Simulation summary

When a neutral Ta vacancy (site 3 of 3) in Ta5WC6 (C2/m) (36-atom cell) is calculated with r²SCAN+SOC, the average DOS within approximately ±0.4 eV of the Fermi level is 0.253 states/eV per atom.
We ran LDA on triclinic Al2 B2 Ga1 In1 P6 (P1) and found that its hole effective mass (harmonic mean over directions) is 0.278 m₀.